{"formula": "pristine Cu(111) against a methylated amorphous SiO₂ model of SiOCH bearing 2.8 Si-CH₃ and 1.4 OH groups per nm²", "case": "initial uptake of bis(cyclopentadienyl)ruthenium after the inhibitor aniline (100 Pa; a layer with a one-molecule gap in each cell wherever it stays), precursor gas at 10 Pa", "xc": "transition-state theory on optB88-vdW//r²SCAN+rVV10 (no better than guessing on published processes)", "remark": "r2SCAN+rVV10 missed its lab check on sticking probabilities; first steps on ideal surfaces, not a film's selectivity; one patch of a glass that a learned potential made; the slab may have a lower form; this approach missed its lab check on selectivity; uptake on Cu(111) is rough; uptake on SiOCH is rough", "log10(R_Cu(111)/R_SiOCH) for uptake at 150 °C": 11.2, "log10(R_Cu(111)/R_SiOCH) for uptake at 250 °C": 8.3, "log10(R_Cu(111)/R_SiOCH) for uptake at 350 °C": 6.5}
{"formula": "Ba-doped SrTiO₃ perovskite (1 Ba replacing Sr per 4 f.u.)", "case": "film with 0% biaxial strain in the (110) plane, Pm symmetry", "xc": "HSE06 on r²SCAN+rVV10 geometries", "remark": "not checked against measurements; for one orientation of the dopants", "calculated VBM–CBM gap [eV]": 3.52}